Calculated properties

SiI2Cl (C2/m) by rev-vdW-DF2 → net magnetic moment 0.0 μB per atom
demicheleite-(Cl) (BiSCl) (Pnma) by r²SCAN+D3 → net magnetic moment 0.0 μB per atom
Rb2LiCrF5 (I4/mmm) by r²SCAN+U+rVV10 → net magnetic moment 0.0 μB per atom
Ag2BaSiTe4 (I-42m) by HSE → net magnetic moment 0.0 μB per atom